Simulation summary

HSE06 on r²SCAN geometries run on amorphous In-Ga oxide (In:Ga = 1:1), O atom (bonded to 2 In and 1 Ga; 3.02 Å from the defect) at interstitial H (charge -1; as a hydroxyl; nearest metals In at 2.4 Å, Ga at 2.5 Å, In at 2.5 Å, In at 2.7 Å and Ga at 3.0 Å) (remark: such values missed their lab check; a learned potential made the glass; metals trap two of the electrons, and in HSE06 such forms are almost never as stable as charge +1; includes a lasting rearrangement of the glass) finished: C_Q (e²qQ/h) of ¹⁷O = 4.56 MHz
r²SCAN+rVV10 run on acetone adsorbed on diamond(100)-(2×1), with one H on each dimer atom, coverage 0.99 × 10¹⁴ cm⁻², molecular state finished: Q_Bader(adsorbate), net = -0.02 e, vacuum-level change caused by the adsorbate = -0.29 eV
PBEsol + a Boltzmann size-effect model run on rock salt tin monophosphide, orientation-averaged, single crystal, diffuse surface scattering (p = 0) (remark: not checked against measurements; its bulk resistivity comes from a calculation that missed its lab check) finished: resistivity of a 5 nm wide square wire at 295 K = 25.8 μΩ·cm, resistivity of a 10 nm wide square wire at 295 K = 16.1 μΩ·cm, resistivity of a 20 nm wide square wire at 295 K = 11.3 μΩ·cm, resistivity of a 50 nm wide square wire at 295 K = 8.48 μΩ·cm
DD-RSH-CAM run on FeSi-type ruthenium monosilicide, Cu at an interstitial site (remark: this charge state isn't settled) finished: nearest-neighbor Cu-Si distance (charge state -1) = 2.09 angstrom